Q: What does HSE06 (partly with r²SCAN force constants) + T-matrix and Boltzmann transport give for substitutional Ag on the Si site in 4H-SiC [No. 186] (4H polytype, hexagonal (h) Si site, neutral, 3 unpaired electrons, 1e20 defects/cm³) (remark: the same calculation in r2SCAN missed its lab check; leaves out scattering by the defect's spin or reorientation; from a small supercell, whose images affect the defect strongly)?
A: The mode-averaged phonon-defect scattering rate at 2 THz with only the interatomic force constants (IFCs) perturbed is 0.22 ns⁻¹, the mode-averaged phonon-defect scattering rate at 3 THz with only the interatomic force constants (IFCs) perturbed is 1.3 ns⁻¹, the mode-averaged phonon-defect scattering rate at 4 THz with only the interatomic force constants (IFCs) perturbed is 5.0 ns⁻¹, the mode-averaged phonon-defect scattering rate at 6 THz with only the interatomic force constants (IFCs) perturbed is 100 ns⁻¹, the mode-averaged phonon-defect scattering rate at 8 THz with only the interatomic force constants (IFCs) perturbed is 120 ns⁻¹ and the mode-averaged phonon-defect scattering rate at 12 THz with only the interatomic force constants (IFCs) perturbed is 89 ns⁻¹.